First-principles data

Sc3Mn2PdGe3 (Amm2), (010) surface, 11.3 Å film | GGA-PBEsol (remark: not the ground state) | density of states N(E) averaged over approximately E_F ± 0.2 eV 0.835 states/eV per atom | spin polarization around the Fermi energy -23.20 % | maximum local spin moment 3.194 μ_B
AsCuLi2 (P-3m1, #164), neutral vacant copper site, supercell size: 32 atoms | PBEsol+D3(BJ) | density of states N(E) averaged over approximately E_F ± 0.4 eV 0.112 states/eV per atom
TiTa2NbC4 (P4/mmm), neutral C vacancy (next to 1 Nb, 4 Ta and 1 Ti), 32-atom cell, from the pure elements | r2SCAN+SOC | formation energy E_f 1.02 eV
Al2CoY, film with its surfaces parallel to the (001) planes, roughly 14 Å in thickness, outermost Al sites occupied by Ga | HISS | density of states N(E) averaged over approximately E_F ± 0.2 eV 0.410 states/eV per atom
GeNi (P6/mmm, #191) | DFT-LDA | calculated E_gap 0.00 eV
fluorite CaF2, substitutional manganese impurity at the calcium site, substituted fraction x = 1/8 | GAM | substitution energy E_sub 3.57 eV
MnO6PbTe (P312, #149) | GGA-PBEsol (remark: not the ground state) | Voigt–Reuss–Hill shear modulus 49.06 GPa | polycrystalline Young's modulus (Hill) 127.8 GPa | C11 231.3 GPa | C12 108.0 GPa | C13 63.42 GPa | C33 116.7 GPa
chalcopyrite As2SnZn (I-42d, #122), substitutional indium impurity at the zinc site, substituted fraction x = 1/8 | r2SCAN+D3(BJ) (remark: doubtful) | substitution energy E_sub 0.71 eV
GeO8ScSiTa (I-4m2, #119) | SevenNet-0+D3(BJ) (machine-learned potential) | Voigt–Reuss–Hill shear modulus 87.12 GPa | polycrystalline Young's modulus (Hill) 230.3 GPa | C11 367.9 GPa | C12 106.1 GPa | C13 143.4 GPa | C33 425.3 GPa
Hf2Ta2SSe7 (P3m1), Nb substituting for Ta (next to 3 S and 3 Se), 1 in 6 | r2SCAN+D3(BJ) | density of states N(E) averaged over approximately E_F ± 0.4 eV 0.349 states/eV per atom
BaMg3 (Fm-3m), (110) surface, 5.5 Å film | TM | electron work function 2.52 eV
Ruddlesden–Popper Sr3Ti2O7 (I4/mmm), Br substituting for O (site 2 of 3), 1 in 14 | r2SCAN-L (remark: doubtful: it includes the strain energy of another functional's geometry) | substitution energy E_sub 3.49 eV